Calculated properties

TaWMo2 (P2/m, monoclinic) was studied in DFT-PBE, where its bulk modulus equals 255 GPa.